First-principles data

Q: What does PBEsol give for a F atom occupying an O lattice site (site 1 of 2) in rhombohedral manganese indium tantalum oxide Mn2InTaO6 (space group R3, No. 146) (substituted fraction x = 1/24)?
A: The substitution energy is 0.94 eV.

Q: What does LAK give for a Hg atom occupying an Al lattice site (site 1 of 3) in monoclinic indium gallium aluminum arsenide InGa4Al3As8 (space group Pm, No. 6) (substituted fraction x = 1/6) (remark: doubtful: it includes the strain energy of another functional's geometry)?
A: The substitution energy is 2.58 eV.

Q: What does r2SCAN give for a Tl atom occupying an In lattice site (next to 2 As and 2 Te) in tetragonal AgIn3As2Te2 (space group P-4m2, No. 115) (substituted fraction x = 1/12)?
A: The substitution energy is 0.87 eV.

Task: estimate the LDA result for a W atom occupying a Co lattice site (6-fold site) in cubic hafnium cobalt germanide Hf4Co7Ge6 (space group Im-3m, No. 229) (substituted fraction x = 1/14) (remark: doubtful: it includes the strain energy of another functional's geometry).
Answer: substitution energy 1.01 eV

Q: What does HSE06 give for a Cd atom occupying a Bi lattice site in cubic zirconium bismuth antimonide Zr6BiSb (space group Pm-3, No. 200) (substituted fraction x = 1/4)?
A: The substitution energy is 0.82 eV.

Q: What does r2SCAN give for a P atom occupying a Ge lattice site in orthorhombic Si7C5Ge2 (space group Imm2, No. 44) (substituted fraction x = 1/4)?
A: The substitution energy is -0.97 eV.

Q: What does SevenNet-0 (machine-learned potential) give for a Cl atom occupying a N lattice site (next to 2 Hf, 1 Nb and 3 Zr) in monoclinic hafnium zirconium niobium nitride HfZr2NbN4 (space group P2/m, No. 10) (substituted fraction x = 1/16)?
A: The substitution energy is 3.17 eV.

Q: What does PET-OMat-S (machine-learned potential) give for a Pb atom occupying a Cu lattice site in tetragonal copper gallium aluminum telluride Cu2GaAlTe4 (space group I-42m, No. 121) (substituted fraction x = 1/8)?
A: The substitution energy is 1.23 eV.

Task: estimate the PBEsol result for a Se atom occupying a Te lattice site in orthorhombic cesium telluride CsTe (space group Pbam, No. 55) (substituted fraction x = 1/16).
Answer: substitution energy -0.12 eV

Q: What does HSE06+D3(BJ) give for a Sn atom occupying a Se lattice site in 2Ha-TaSe2 (substituted fraction x = 1/16)?
A: The substitution energy is 1.83 eV.

Task: estimate the LDA result for Al substituting for Ge (site 2 of 2) in MnFe2Ge3 (space group Cmmm) (1 in 18) (remark: doubtful: it includes the strain energy of another functional's geometry).
Answer: substitution energy -0.53 eV

Q: What does r2SCAN give for P substituting for S in PtS (space group P42/mmc) (under +1.5% of biaxial strain in the (001) plane, 1 in 16) (remark: doubtful: it includes the strain energy of another functional's geometry)?
A: The substitution energy is 0.64 eV.

Q: What does r2SCAN+D3(BJ)-ATM give for a Si atom occupying a Ge lattice site (8-fold site) in monoclinic hafnium germanide HfGe2 (space group C2/c, No. 15) (substituted fraction x = 1/20) (remark: doubtful: it includes the strain energy of another functional's geometry)?
A: The substitution energy is -0.08 eV.

Q: What does r2SCAN give for a Hf atom occupying a Cd lattice site in rhombohedral CdCN2 (space group R-3m, No. 166) (substituted fraction x = 1/8) (remark: doubtful)?
A: The substitution energy is -1.03 eV.

Q: What does r2SCAN give for an Ag atom occupying a Zn lattice site (next to 1 W, 5 Zn and 8 Zr) in tetragonal Zr4WZn3 intermetallic (space group P4/mmm, No. 123) (substituted fraction x = 1/12)?
A: The substitution energy is 0.72 eV.

Q: What does PBEsol give for a Sn atom occupying a Co lattice site (site 2 of 2) in C14 TaCo2 (space group P63/mmc, No. 194) (substituted fraction x = 1/24)?
A: The substitution energy is 0.92 eV.